Simulation summary

Within RPBE//r2SCAN+rVV10, the removal of one surface atom as InH3(g) on initially bare InP(110), after adsorbing 2.7 H per nm² (1.47 nm² cell) (remark: not checked against measurements; an upper bound) is found to have a ΔE_removal at the most favorable site found, with any ligands drawn from the surface of 2.69 eV.

Within r2SCAN+rVV10, the removal of one surface atom as Mo(g) on N adsorbed on clean Mo(110), coverage 7.2 nm⁻² (0.84 nm² surface cell) (remark: not checked against measurements; an upper bound) is found to have a ΔE_removal at the most favorable site found, with any ligands drawn from the surface of 6.33 eV.

Within RPBE//r2SCAN+rVV10, the removal of one surface atom as YCl3(g) on (111) surface of cubic bixbyite Y2O3, initially clean, following adsorption of 4.6 HCl nm⁻² (1.94 nm² surface cell) (remark: not checked against measurements; a rebuilt layer, which a real surface needn't reach; an upper bound) is found to have a ΔE_removal at the most favorable site found, with any ligands drawn from the surface of 3.74 eV.

Within r2SCAN+rVV10, the removal of one surface atom as SiCl(g) on silicon (100)-(2×1) whose dimers each hold one OH and one hydrogen, all OH on the same side of the row, after 3.4 OH per nm² are replaced by chlorine (1.18 nm² surface cell) (remark: not checked against measurements; an upper bound) is found to have a ΔE_removal at the most favorable site found, with any ligands drawn from the surface of 6.30 eV.

Within RPBE//r2SCAN+rVV10, the removal of one surface atom as H2O(g) on restructured a-SiO2 with F after adsorption of 1.4 HF molecules per nm² (1.45 nm² surface cell) (remark: not checked against measurements; a rebuilt layer, which a real surface needn't reach; an upper bound; one patch of a glass that a learned potential made) is found to have a ΔE_removal at the most favorable site found, with any ligands drawn from the surface of 5.71 eV.

The removal of one surface atom as CF4(g) on 4H-SiC(0001), with one H on each top Si atom, after replacing 9.2 H per nm² by F (0.98 nm² surface cell) was studied in rev-vdW-DF2//r2SCAN+rVV10 (remark: not checked against measurements; a rebuilt layer, which a real surface needn't reach; an upper bound; on the hexagonally stacked one of this polytype's two terraces), where its ΔE_removal at the most favorable site found, with any ligands drawn from the surface equals 14.36 eV.

Within rev-vdW-DF2//r2SCAN+rVV10, the removal of one surface atom as AlF3(g) on F adsorbed on clean Al(110), coverage 17.8 nm⁻² (0.90 nm² surface cell) (remark: not checked against measurements; a rebuilt layer, which a real surface needn't reach; an upper bound) is found to have a ΔE_removal at the most favorable site found, with any ligands drawn from the surface of 3.58 eV.

The removal of one surface atom as NH3(g) on β-Si3N4(0001) surface bearing 6.0 NH2 and 6.0 NH per nm², with 2.7 HCl per nm² adsorbed (1.50 nm² surface cell) was studied in r2SCAN+rVV10 (remark: not checked against measurements; an upper bound), where its ΔE_removal at the most favorable site found, with any ligands drawn from the surface equals 1.13 eV.

The removal of one surface atom as InCl3(g) on amorphous InGaZnO4 with 12.0 HCl nm⁻² adsorbed on the clean surface (1.16 nm² surface cell) was studied in HSE06//r2SCAN+rVV10 (remark: not checked against measurements; a rebuilt layer, which a real surface needn't reach; an upper bound; one patch of a glass that a learned potential made), where its ΔE_removal at the most favorable site found, with any ligands drawn from the surface equals 1.48 eV.

Within rev-vdW-DF2//r2SCAN+rVV10, the removal of one surface atom as AlCl3(g) on restructured amorphous Al2O3 surface bearing OH groups following uptake of 7.2 HCl per nm² (1.11 nm² surface cell) (remark: not checked against measurements; a rebuilt layer, which a real surface needn't reach; an upper bound; one patch of a glass that a learned potential made) is found to have a ΔE_removal at the most favorable site found, with any ligands drawn from the surface of 2.27 eV.

The removal of one surface atom as H2O(g) on HF/hydroxylated In2O3(111) (bixbyite, 4.5 HF per nm² adsorbed on a surface with 3.4 bridging OH per nm²) (1.78 nm² surface cell) was studied in HSE06//r2SCAN+rVV10 (remark: not checked against measurements; a rebuilt layer, which a real surface needn't reach; an upper bound), where its ΔE_removal at the most favorable site found, with any ligands drawn from the surface equals 0.95 eV.

Within rev-vdW-DF2//r2SCAN+rVV10, the removal of one surface atom as SiBr(g) on Si0.5Ge0.5(100)-(2×1), with one H on each dimer atom, after replacing 0.8 H per nm² by Br (1.23 nm² cell) (remark: not checked against measurements; an upper bound; one random arrangement of the alloy) is found to have a ΔE_removal at the most favorable site found, with any ligands drawn from the surface of 5.66 eV.